Task: estimate the r²SCAN result for the (010) surface of ScNbO4 in C2/c.
Answer: electron affinity (semilocal DFT) 4.45 eV and semi-local DFT ionization potential (IP) 8.25 eV

Task: estimate the r²SCAN result for the (100) surface of InAlN2 in Pna21.
Answer: electron affinity (semilocal DFT) 3.80 eV

Task: estimate the r²SCAN result for the (110) surface of diopside (CaMgSi2O6) in C2/c.
Answer: electron affinity (semilocal DFT) 1.78 eV and semi-local DFT ionization potential (IP) 7.69 eV

Q: What does r²SCAN+rVV10 give for beta-NaFeO2-type lithium selenoindate (010)?
A: The electron affinity (semilocal DFT) is 4.17 eV and the semi-local DFT ionization potential (IP) is 6.34 eV.

Task: estimate the r²SCAN result for cubic barium zirconium oxide (100) (remark: from the mean of two faces 1.6 eV apart).
Answer: electron affinity (semilocal DFT) 1.09 eV and semi-local DFT ionization potential (IP) 4.81 eV

Task: estimate the r²SCAN+rVV10 result for the (0001) surface of CdTc2O8 in P-3m1.
Answer: electron affinity (semilocal DFT) 5.45 eV and semi-local DFT ionization potential (IP) 9.11 eV

Task: estimate the r²SCAN+rVV10 result for Cu₂MgGeSe₄ (001) in I4̄2m.
Answer: electron affinity (semilocal DFT) 4.28 eV and semi-local DFT ionization potential (IP) 4.93 eV

Task: estimate the r²SCAN+rVV10 result for ordered Hg₀.₂Cd₀.₈S (112̄0) in R3m.
Answer: electron affinity (semilocal DFT) 4.99 eV and semi-local DFT ionization potential (IP) 5.95 eV

Q: What does r²SCAN+rVV10 give for Bi₄MnFe₃O₁₂ (102) in P1 (remark: from the mean of two faces 0.7 eV apart)?
A: The electron affinity (semilocal DFT) is 3.61 eV and the semi-local DFT ionization potential (IP) is 4.39 eV.

Task: estimate the r²SCAN+rVV10 result for the (010) surface of Ti3Sn2O10 in Cmm2.
Answer: electron affinity (semilocal DFT) 5.24 eV and semi-local DFT ionization potential (IP) 7.44 eV

Q: What does r²SCAN give for the (100) surface of HfSnO4 in Cmmm?
A: The electron affinity (semilocal DFT) is 4.78 eV and the semi-local DFT ionization potential (IP) is 7.83 eV.